Calculated properties

According to DD-PBE0 on HSE06 geometries, a substitutional Pt impurity paired with H at an interstitial site in silicon (charge 0, spin 1/2, about Cs symmetry, nucleus: Si with 3 Si at 2.33 to 2.38 Å, 1 H at 2.35 Å and 1 Pt at 2.37 Å, 2.37 Å from the atom with the most spin, mean of 2 alike) (remark: the isotropic part lacks core polarization) has a ²⁹Si Fermi contact term of -47.7 MHz and a ²⁹Si anisotropic hyperfine parameter b (with A∥ = a + 2b) of -18.1 MHz.
According to DD-PBE0 on HSE06 geometries, a Si antisite on the N site in beta-silicon nitride (charge +2, spin 1/2, on the N site with 3 Si at a mean 1.73 Å, about C1 symmetry, nucleus: Si with 4 N at 1.71 to 1.87 Å, 2.91 Å from the atom with the most spin) (remark: the isotropic part lacks core polarization) has a ²⁹Si Fermi contact term of -11.4 MHz and a ²⁹Si anisotropic hyperfine parameter b (with A∥ = a + 2b) of -1.01 MHz.
According to r2SCAN on HSE06 geometries, a Si vacancy paired with O at an interstitial site in 4H-silicon carbide (4H polytype, charge +1, spin 1/2, on the hexagonal site of Si, about Cs symmetry, nucleus: Si with 4 C at 1.87 to 1.98 Å, 3.15 Å from the atom with the most spin) (remark: a lower, rearranged state exists; the isotropic part lacks core polarization) has a ²⁹Si Fermi contact term of 2.88 MHz and a ²⁹Si anisotropic hyperfine parameter b (with A∥ = a + 2b) of -0.44 MHz.
At the DD-PBE0 on HSE06 geometries level, Sc on Si's site in α-quartz SiO2 (P3221) (charge 0, spin 1/2, about C1 symmetry, nucleus: Si with 4 O at 1.59 to 1.67 Å, 1.67 Å from the atom with the most spin) (remark: HSE06, which gave the structure, may spread the hole too far; the isotropic part lacks core polarization) shows a ²⁹Si Fermi contact term of 36.4 MHz and a ²⁹Si anisotropic hyperfine parameter b (with A∥ = a + 2b) of -0.89 MHz.